trigonal lithium magnesium aluminum hydride (LiMgAlH6) in P321 by the RPA on a reaction (on r²SCAN's orbitals) -> RPA mean reaction energy for full H2 release 0.66 eV per molecule